Q: What does r²SCAN+D3(BJ) give for SnZnO2 (P4mm) (pressure: 1 GPa)?
A: The relative volume variation is -3.228 %.

Q: What does PBE give for NiMoAl10 (P312) ((0001) biaxial strain, ε = -1.5%)?
A: The atomic volume is 15.1 Å³ per atom.

Q: What does r2SCAN give for Ag2GaAlS4 (Fmm2) (remark: doubtful: it includes the strain energy of another functional's geometry)?
A: The total energy with respect to the I-4-ordered phase is 34.58 meV per atom.

Q: What does WC give for LuNi2B2C (I4/mmm)?
A: The DOS within ~0.2 eV of EF is 0.487 states/eV per atom.